Computed values

Crystal	Symmetry	Method	Result
Ce2PaS6	Immm	r2SCAN meta-GGA	minimum Pa–S interatomic distance 2.75 Å; minimum Ce–S interatomic distance 2.87 Å
Ba3Pd3Au2	Cmcm	r2SCAN meta-GGA	closest Pd–Pd contact distance 2.63 Å; minimum Pd–Au interatomic distance 2.72 Å; minimum Ba–Pd interatomic distance 3.26 Å; minimum Ba–Au interatomic distance 3.37 Å
Mg7InGa5	Imm2	r2SCAN meta-GGA	closest Ga–Ga contact distance 2.70 Å; minimum Mg–Ga interatomic distance 2.77 Å; closest Mg–Mg contact distance 2.98 Å; minimum Mg–In interatomic distance 3.16 Å
CaSc3In4	R-3m	r2SCAN meta-GGA	minimum Sc–In interatomic distance 3.07 Å; minimum Ca–In interatomic distance 3.15 Å
Ta2Ni3Ir3	Pmmm	r2SCAN meta-GGA	minimum Ni–Ir interatomic distance 2.62 Å; minimum Ta–Ni interatomic distance 2.64 Å
CsRb2AgF4	Cmcm	r2SCAN meta-GGA	minimum Ag–F interatomic distance 2.29 Å; minimum Rb–F interatomic distance 2.72 Å; minimum Cs–F interatomic distance 3.07 Å
Ba2TiSe3S	Immm	r²SCAN+rVV10	minimum Ti–S interatomic distance 2.38 Å; minimum Ti–Se interatomic distance 2.48 Å; minimum Ba–Se interatomic distance 3.23 Å
Ce(IO3)3	P21/c	r2SCAN meta-GGA	minimum I–O interatomic distance 1.81 Å; minimum Ce–O interatomic distance 2.42 Å